Computed values

Q: What does r2SCAN+rVV10 give for Ba₂MnGaTe₅ (No. 36)?
A: The d ln μ/d ln V of the magnetic moment μ is 0.38 and the bulk modulus (K) is 28.3 GPa.

Q: What does r²SCAN give for Ca₈Fe₃N₈ (No. 12)?
A: The d ln μ/d ln V of the magnetic moment μ is 0.24 and the bulk modulus (K) is 81.7 GPa.

Q: What does r²SCAN give for Hf₂TiAuN (No. 123)?
A: The d ln μ/d ln V of the magnetic moment μ is 1.58 and the bulk modulus (K) is 186 GPa.

Task: estimate the r²SCAN result for HoCr6Ge6 (Amm2) (remark: 4f moments left out).
Answer: d ln μ/d ln V of the magnetic moment μ 1.65 and bulk modulus (K) 80.3 GPa